Calculated properties

When the complex formed by carbon on the oxygen site and a lithium interstitial (C_O–Li_i) in low quartz (silica) (spin magnetic moments of 1 and 2 μB in charge states +2 and +1, respectively, metastable in charge state +1) is calculated with DD-r²SCAN (remark: one charge is never the lowest (negative U); the pair isn't bound at some charges; one vibration describes it poorly; such values missed their lab check), the dimensionless Huang–Rhys coupling constant S for the defect relaxing in charge state +2 from its charge +1 geometry is 57, the effective phonon energy ħΩ in charge state +2, along the +2/+1 configuration coordinate is 33 meV, the dimensionless Huang–Rhys coupling constant S for the defect relaxing in charge state +1 from its charge +2 geometry is 170, the effective phonon energy ħΩ in charge state +1, along the +2/+1 configuration coordinate is 20 meV and the full width at half maximum of the emission band at 0 K for hole capture at charge +1 is 0.50 eV.
When the reaction Si-C + H2S → Si-SH + H-C of one molecule with one Si-C bond in OSG network (SiCOH) of composition Si32C16O48H32 whose bridging units are 25% CH2 (lowest obtained in a survey of bonds of the same type) is calculated with r²SCAN on r²SCAN+rVV10 geometries (remark: barely checked against measurements; the glass is a bond-switching model; probably about 0.2 eV too low, to judge by coupled cluster on molecules), the saddle-point energy (isolated molecule + pristine glass taken as zero) is 2.06 eV.
When a chromium interstitial (Cr_i) in cubic CdMg3Te4 (P-43m, #215) (ordered phase of the alloy) is calculated with r²SCAN+rVV10 with HSE06 band edges (remark: a lower state may be missing; spin-orbit coupling matters here, and is left out; less sure for a partly filled d or f shell; the host's gap may be too narrow), the charge-state transition level (+1/+2) referenced to the VBM is 0.40 eV, the charge-state transition level (+1/+2) under the CBM is 2.35 eV, the charge-state transition level (0/+1) referenced to the VBM is 2.71 eV and the charge-state transition level (0/+1) under the CBM is 0.04 eV.
We ran ωB97M-V/SMD//B3LYP-D4 on the aqueous cleavage of the Ti-N bond of TiF3-NHTi(OH)3 (a cluster model of the oxidised surface of a nitride of Ti) by H2O2 (keeping its O-O bond) (3 further explicit waters, etchant at 1 mol/L, a path on which the metal first binds the new group) (remark: this method missed its lab check; includes the metal's uptake of water; the metal may hold too few waters; forms with a further bridge, which can be much lower, were left out) and found that its E_elec(RC) rel. to isolated reactants is -166.8 kJ/mol, its electronic energy of transition state 1 (titanium–oxygen bond formation) referenced to the infinitely separated reactants is -135.6 kJ/mol, its electronic energy of INT1 (scissile bond intact, new group other than water bound to the metal) relative to the isolated reactants is -153.2 kJ/mol, its electronic energy of the second saddle point (H transfer) relative to the separated-reactant asymptote is -147.3 kJ/mol, its electronic energy change from separated reactants to the second intermediate, in which the metal has gained a ligand other than water and the bond is still intact is -169.4 kJ/mol and its electronic energy of the third transition state (hydrogen transfer) with respect to the separated reactants is -160.7 kJ/mol.
When an O atom (neighbours Zn at 2.02 Å (which has 4 O), In at 2.17 Å (5 O), In at 2.20 Å (5 O), In at 2.43 Å (6 O)) in non-crystalline In-Zn oxide of metal composition In:Zn = 2:1 (non-defective cell, melt-quench realization 4, spectrum broadened by 1 eV, photon energies calibrated using the experimental ZnO peak) is calculated with r²SCAN with a full core hole (remark: not checked against measurements; a learned potential made the glass), the O K-edge XANES peak height (absolute cross section, peak 1 of 3) is 1.12 Mb, the peak absorption cross section at the oxygen K edge (2nd peak out of 3) is 0.85 Mb and the O K-edge absorption cross section at the 3rd of 3 peaks is 0.34 Mb.
We ran DFT-PBEsol on interstitial indium (In_i) diffusion in alpha-calcium fluoride (path: the lowest for long-range travel, charge +1) (remark: depends on the cell's size; not checked against measurements) and found that its barrier height for migration is 1.61 eV.
We ran DFT-r2SCAN on an In atom (with a share of the trapped electrons; neighbours O at 2.10, 2.13, 2.18 and 2.47 Å; H at 2.29 Å; nearest metal In at 3.18 Å; 1.85 Å from the defect) at an O vacancy holding one H (charge -1; as H on metal; the missing O was bonded to 4 In; nearest metals In at 1.9 Å, In at 1.9 Å, In at 2.2 Å, In at 2.7 Å and In at 3.9 Å) in amorphous InGaZnO_x (In/Ga/Zn molar ratio 4/1/1) (remark: such values missed their lab check, which had only other elements; a learned potential made the glass; it may ionize in a larger cell; metals trap two of the electrons, and in HSE06 such forms are almost never as stable as charge +1) and found that its C_Q(¹¹⁵In) is 262 MHz and its electric-field-gradient (EFG) asymmetry η is 0.07.
We ran DFT-HSE06 on a regular Si-O bond near the interface of nitrided SiO2 on Si0.75Ge0.25(110) strained to Si (0.0 Å into the amorphous SiO2 from interface 1, total charge 0, reaction: among the atoms of Si-O + H2, a step that breaks H-H and forms Si-H and O-H) (remark: one path at one site in one model; not checked against measurements) and found that its reaction energy ΔEr (EFS − EIS) is 1.15 eV.
When Cl trapped at a vacancy of B in TiB2 (P6/mmm) (Cl next to 3 B and 6 Ti, including the vacancy's formation, Cl taken from Cl2 gas, removed B referred to the pure element) is calculated with RPBE on rescaled r²SCAN geometries (remark: not checked against measurements), the dissolution energy neglecting zero-point vibrations is 8.89 eV and the energy of solution corrected for zero-point vibrations using r2SCAN frequencies is 8.93 eV.
When the Σ19 (331) twin boundary in B20 CoSi is calculated with PBEsol + Landauer transport (remark: the same calculation in r2SCAN missed its lab check on pure metals' clean boundaries; sensitive to the cell, as the crystal has few channels; may not be converged; its magnetic state is unsure), the areal resistance is 24.5 fΩ m², the ⟨R⟩, average electron reflection probability is 65.0 % and the conductance per area from the Landauer formula is 0.02656 ×10¹⁵ S/m².
We ran r²SCAN-D4//ωB97X-D3(BJ) on the SiHCl3 silylation of the tantalum precursor Ta((CH3)3CN)(N(CH3)2)3 in the gas phase, forming Ta((CH3)3CN)(N(CH3)2)2(SiCl3) and releasing HN(CH3)2 (remark: not checked against measurements; one step's saddle wasn't found in DFT) and found that its H(TS) − ΣH(isolated starting reactants) at 298 K for step 1 of 2 on the singlet path is 43.1 kJ/mol.
We ran DFT-r2SCAN on layered hexagonal (held flat) ZnO with Al on 8.33% of the cation sites and compensating vacancies on 4.17% of the cation sites (stress-free, one quasi-random Zn42Al4O48 cell) and found that its a-axis lattice parameter is 3.405 Å and its cell parameter c is 4.420 Å.
When gaseous MoF5(NHMe) (name: pentafluoro(methylamido)molybdenum) is calculated with binary-encounter-Bethe (BEB) theory on G0W0 levels//ωB97X-D3(BJ) (remark: not checked against measurements), the total electron impact ionisation cross-section at 100 eV is 15.1 Å², the total electron impact ionisation cross-section at 200 eV is 13.5 Å², the total electron impact ionisation cross-section at 500 eV is 8.75 Å² and the total electron impact ionisation cross-section at 1000 eV is 5.52 Å².
When the gas-phase dissociative ionization e⁻ + MoO2(NH2)(iPr-amd) → MoO(NH2)(iPr-amd) + O⁺ + 2 e⁻ (iPr-amd: N,N'-diisopropylacetamidinato) is calculated with B2GP-PLYP-D3(BJ)//ωB97X-D3(BJ) (remark: not checked against measurements), the 0 K thermochemical limit for the reaction is 19.72 eV.
When a near-interfacial V_Ge center in a HfO2-on-Ge(001) stack (7.5 Å from interface 1 into the Ge, upper (001) Ge face in contact with HfO2, 4×Ge bonds at the site, EF at Ge valence-band top, chemical potential from Ge) is calculated with DFT-HSE06 (remark: one site in one model; a nearby site is lower; a lower state of another sort isn't counted; not checked against measurements), the formation energy, charge state 0 is 2.98 eV.
We ran r²SCAN+rVV10 on the reaction Si-O + H2 → Si-H + H-O of one molecule with one Si-O bond in ZrSiO4 (amorphous) (for one 1.59 Å Si–O bond chosen for a low-energy transition state, attacked Si bonded to 4 O, leaving O bonded to 1 Si and 1 Zr with a bond angle of 126°) (remark: this method missed its lab check on reaction energies; a learned potential made the glass; other bonds change too; the search is unsure in glasses with a metal; the attacked bond doesn't fully break) and found that its overall reaction energy from the free gas molecule and guest-free glass to the product (negative if downhill) is 1.09 eV.
When the fourth intermediate in the aqueous cleavage of the Si-N bond of Si(NH2)2-NH in the ring Si(NH2)2NH(SiH2NH) (a cluster model of silicon nitride) by water (helped by H3PO4) (3 further explicit waters, etchant at 1 mol/L, associative path; at this point: adduct) is calculated with B3LYP-D4/C-PCM, the Si–N_LG distance (LG: leaving group) is 1.724 Å, the silicon–oxygen distance in the new bond is 1.628 Å and the new bond–leaving group bond angle is 130 deg.
When clean InAs(110) with adsorbed CO (non-dissociative adsorption, θ = 0.64 nm⁻²) is calculated with r²SCAN+rVV10 (remark: this method missed its lab check), the binding energy to the surface (negative if bound) is -0.37 eV.
We ran DFT-HSE06 on Ir on Zr's site in monoclinic ZrO2 (P21/c) (charge +2, spin 3/2, about C1 symmetry, nucleus: Ir with 6 O at 1.87 to 2.01 Å, part of the defect and with the most spin) (remark: transition-metal guests' couplings missed their lab check; the orbital term is left out, and may be large; the isotropic part lacks core polarization; in a test radical the isotropic part was over 25% off the all-electron value) and found that its anisotropic ¹⁹³Ir hyperfine constant b (A∥ = a + 2b) is 1.24 MHz.
When the etch step (*C)3Si• + CH3Cl(g) → (*C)3SiCl + CH3(g) (the dangling bond taking Cl from CH3Cl) on 4H-SiC(0001), with one H on each top Si atom (0.98 nm² cell) is calculated with HSE06-D3(BJ)//r²SCAN+rVV10 with a CCSD(T) cluster correction (remark: not checked against measurements; on the hexagonally stacked one of this polytype's two terraces), the reactant adsorption energy (negative if bound) is -0.21 eV, the reaction energy from separated reactants to separated products is -1.31 eV, the energy of the adsorbed products relative to the separated reactants is -1.41 eV and the desorption energy of the gas-phase product is 0.10 eV.
When the band of the bend of OH bonded to two Zn (one mode per cell) at the reacting site before the step O-H* + MoO2Cl2 → O-MoO2Cl* + HCl on amorphous InGaZnO4 slab bearing 6.9 OH per square nanometer of surface (simulation cell of 1.2 nm²) is calculated with DFT-PBEsol (remark: such values missed their lab check in r2SCAN+rVV10; one small patch, and a learned potential made the glass), the harmonic vibrational frequency is 762 cm^-1.
When tetragonal CaCd2Cu9 (P4/mbm, #127) (r²SCAN geometry) is calculated with PBEsol + Boltzmann transport with a constant mean free path (remark: the same calculation in r2SCAN missed its lab check), the Hall carrier density at 295 K from the absolute value of the average Hall coefficient is 6.08 ×10²² cm⁻³ and the Hall mobility μH at 295 K per nanometer of mean free path is 0.930 cm2/V·s.
We ran r²SCAN+rVV10 on the reaction N-Ta(NMe2)4* + NH3 + NH3 → N-Ta(NH2)(NMe2)3* + HNMe2 + NH3 (co-reactant's ligand exchange; following N-H* + Ta(NMe2)5 → N-Ta(NMe2)4* + HNMe2; the grafted Ta is bonded to one NH of the surface) on β-Si3N4(0001) with 6.0 NH2 and 6.0 NH per nm² (1.50 nm² cell) and found that its vibrational zero-point contribution to the energy barrier from the adsorbed state is -0.05 eV, its ZPE correction to the TS energy (relative to separated reactants) is 0.02 eV, its zero-point correction to the co-adsorption energy of both molecules before reaction is 0.07 eV and its vibrational zero-point energy of the separated products relative to the separated reactants is 0.11 eV.
We ran PBEsol on HSE06 geometries on the complex formed by aluminum on the zirconium site and yttrium on the zirconium site (AlZr–YZr) in HZO (HfZrO4) (Pc, #7) (polar orthorhombic phase, Hf and Zr in alternate (001) planes, charge -1, spin 1/2, about C1 symmetry, nucleus: Hf with 7 O at 2.06 to 2.32 Å, 3.58 Å from the atom with the most spin) (remark: this charge is never the stable one; the isotropic part lacks core polarization) and found that its isotropic hyperfine coupling constant of ¹⁷⁷Hf is -5.60 MHz and its ¹⁷⁷Hf anisotropic hyperfine parameter b (A∥ = a + 2b) is 0.36 MHz.
We ran r²SCAN+rVV10 on the reaction Ti-O + HCl → Ti-Cl + H-O of one molecule with one Ti-O bond in TiO2 (amorphous) (single 1.92 Å bond picked for low TS energy, attacked Ti 5-fold coordinated by O, leaving O 3-fold coordinated by Ti with its other bonds at 101° and 131° to this one) (remark: a learned potential made the glass) and found that its zero-point vibrational energy correction for the pre-reactive complex with respect to the separated molecule and glass is 0.06 eV.
We ran DFT-HSE06 on the complex formed by yttrium on the hafnium site and a copper interstitial (Y_Hf–Cu_i) in monoclinic hafnium oxide (P21/c, #14) (charge +1, spin 1/2, about C1 symmetry, nucleus: Hf with 7 O at 2.05 to 2.23 Å and 1 Cu at 2.55 Å, 2.55 Å from the atom with the most spin) and found that its Voronoi atomic spin population ρ is -0.006 electrons and its d-projected spin magnetization within the atom's PAW sphere is -0.005 electrons.
When the reaction C-H* + ZnEt2 → C-ZnEt* + C2H6 (ligand exchange on a hydrogen-ended surface) on 1 ML H on diamond(111) (one H per topmost C atom) (surface supercell of 0.88 nm²) is calculated with transition-state theory on rev-vdW-DF2//r²SCAN+rVV10 (remark: not checked against measurements), the log10 r (r in s⁻¹ per free site), from the gas phase at 1 Torr and 100 °C is -29.4, the log10 r (r in s⁻¹ per free site), from the gas phase at 1 Torr and 200 °C is -23.1, the log10 r (r in s⁻¹ per free site), from the gas phase at 1 Torr and 300 °C is -18.9, the log10 r (r in s⁻¹ per free site), from the gas phase at 1 Torr and 400 °C is -15.9, the log10(k/s⁻¹) from the adsorbed state at 100 °C is -22.5 and the log10(k/s⁻¹) from the adsorbed state at 200 °C is -15.1.
When SnSSe (Se-Sn-S upward) on HfSe2, AbC AcB stacked heterobilayer (stacking written from the bottom layer up, anion sites capitalized, lattice mismatch fully accommodated by strain) is calculated with rev-vdW-DF2 (remark: not checked against measurements), the electrostatic potential difference (vacuum above minus vacuum below) is -292.9 mV, the ω_shear (rigid layers) is 15.4 cm^-1 and the rigid-layer LBM frequency is 29.1 cm^-1.
We ran binary-encounter-Bethe (BEB) theory on G0W0 levels//ωB97X-D3(BJ) on gaseous ZrCl(NMe2)2 (name: chlorobis(dimethylamido)zirconium) (remark: not checked against measurements) and found that its total electron impact ionisation cross-section at 50 eV is 25.3 Å², its total electron impact ionisation cross-section at 70 eV is 26.4 Å², its total electron impact ionisation cross-section at 100 eV is 25.4 Å², its total electron impact ionisation cross-section at 200 eV is 19.8 Å², its total electron impact ionisation cross-section at 500 eV is 11.5 Å² and its total electron impact ionisation cross-section at 1000 eV is 6.94 Å².
We ran harmonic transition-state theory on RPBE//rev-vdW-DF2 on the reaction CF3C(O)CC(CF3)O* → CF2C(O)CC(CF3)O* + F* on Rh(100) and found that its log10 kf(200 °C) in s⁻¹ is 1.1, its log10 kf(300 °C) in s⁻¹ is 3.2, its log10 kf(400 °C) in s⁻¹ is 4.7 and its log₁₀(k_−1/s⁻¹), reverse step, per site with θ = 1 for each reacting adsorbate, T = 300 °C is 4.2.
We ran TASK on r²SCAN geometries on Sc-substituted InGaZnO4 (R3m, 11.1% of the Zn sublattice, 1.4×10²¹ cm⁻³) (crystal with separate Ga and Zn layers, neutral dopants in a periodic supercell, undoped r2SCAN lattice parameters, without SOC) (remark: not checked against measurements) and found that its EF − EC is 1.226 eV.
When the reaction Ti-O + NH3 → Ti-NH2 + H-O of one molecule with one Ti-O bond in SrTiO3 (amorphous) (lowest obtained in a survey of bonds of the same type) is calculated with PBE0-D3(BJ) on r²SCAN+rVV10 geometries (remark: the same calculation in r2SCAN+rVV10 missed its lab check on reaction energies; a learned potential made the glass; the search is unsure in glasses with a metal; the attacked bond doesn't fully break), the overall reaction energy from the free gas molecule and guest-free glass to the product (negative if downhill) is -0.23 eV.